Simulation summary

With DFT (r2SCAN), we obtain for S replacing O (site 1 of 2) in hexagonal BaTiO3 (No. 194) (substitution level 1/18) a cell parameter a of 5.786 Å, a cell parameter along the c axis of 14.22 Å, a mean dopant–neighbour distance over the 2 closest atoms of 2.502 Å and a volume change per atom of 4.133 %.
With hybrid DFT (HSE06), we obtain for MgCd4S3Te2(100) (No. 119) (6.5 Å thick film) a surface energy γ of 0.36 J/m^2.
With MACE-MPA-0 (machine-learned potential), we obtain for the (110) surface of Ti3GaO (Cmcm) (8.9 Å film) a surface energy γ of 1.86 J/m^2.
Calculations on the (11-20) surface of Na5HCl4 (R-3m) (3.9 Å film) with DFT-PBEsol yield an electron affinity (EA) of 1.74 eV.
Calculations on Ca3WN3(0001) (No. 176) (7.5 Å thick film) with DFT (r2SCAN) (remark: doubtful) yield a DOS within ~0.2 eV of E_F of 0.243 states/eV per atom.
Calculations on a two-dimensional crystal of CoTeI (No. 59) (thickness 1 layer) with rVV10 yield a vacuum work function of 5.28 eV.
With DFT-PBEsol, we obtain for Ag2In3Bi (Fmm2) a ΔH_f of -0.02 eV atom⁻¹.
Calculations on La3Te2S (P-3m1) with BEEF-vdW yield a DOS within ~0.4 eV of E_F of 0.779 states/eV per atom.
With r²SCAN+D4, we obtain for the (100) surface of CaLa2ThN4 (I4/mmm) (12.8 Å film) a surface energy γ of 0.85 J/m^2.
With DFT-PBEsol, we obtain for CaY2Te3(010) (No. 71) (6.1 Å thick film) a surface energy γ of 0.38 J/m^2.
With hybrid DFT (HSE06), we obtain for the (110) surface of LaScPd2 (P4/mmm) (9.5 Å film) a calculated bandgap of 0.00 eV.
Calculations on the (101) surface of SmCo2Ge2 (I4/mmm) (11.0 Å film) with DFT-PBEsol yield a surface energy γ of 1.80 J/m^2.
Calculations on neutral antisite Li on the Si sublattice in LiScNiSi (No. 216) (32-atom supercell, referenced to the pure elements) with PET-OMat-S (machine-learned potential) yield a defect formation enthalpy ΔH_f of 2.83 eV.
With DFT-PBEsol, we obtain for Fe2Ir5Ni2(110) (No. 12) (10.6 Å thick film) (remark: not the ground state) a DOS within ~0.2 eV of E_F of 1.364 states/eV per atom, a spin polarization P close to the Fermi level of 1.86 % and a largest atomic spin magnetic moment of 2.789 μ_B.
Calculations on TiNbNi(010) (No. 46) (6.1 Å thick film) with hybrid DFT (HSE06) yield a DOS within ~0.2 eV of E_F of 0.709 states/eV per atom.
Calculations on Sr2AsBr (No. 141) with DFT-PBEsol yield a calculated bandgap of 0.99 eV.
With hybrid DFT (HSE06), we obtain for Nb replacing Hf (site 1 of 2) in Hf2InTe4 (No. 10) (substitution level 1/8) (remark: doubtful: it includes the strain energy of another functional's geometry) a substitution energy of 1.34 eV.
Calculations on SrRh2Al2 (No. 129) with DFT-PBEsol (remark: without LO-TO splitting) yield a top zone-centre optical mode of 338 cm⁻¹.
Calculations on BaCuSb(11-20) (No. 194) (9.1 Å thick film) with hybrid DFT (HSE06) yield a calculated min. direct gap of 1.292 eV.
With hybrid DFT (HSE06), we obtain for a neutral Ta-on-Nb antisite (site 2 of 4) in Ta3Nb5P8 (Amm2) (32-atom cell, from the pure elements) a defect formation enthalpy ΔH_f of 0.15 eV.
Calculations on a (110) film of ScTiCo2 (about 8 Å thick, with Y for the outermost Sc) with DFT (r2SCAN) (remark: doubtful) yield a calculated bandgap of 0.00 eV.
Calculations on the (110) surface of TiTa4Mo5 (P4/mmm) (4.5 Å film) with hybrid DFT (HSE06) yield a vacuum work function of 4.64 eV.
With SevenNet-l3i5 (machine-learned potential), we obtain for Br replacing O (6-fold site) in T′-La2CuO4 (No. 139) (substitution level 1/20) a substitution energy of 2.05 eV.
With DFT-PBEsol, we obtain for Bi replacing Sn (next to 2 Ge and 2 Sn) in Sn2Ge3 (No. 5) (substitution level 1/12) a DOS within ~0.4 eV of E_F of 0.157 states/eV per atom.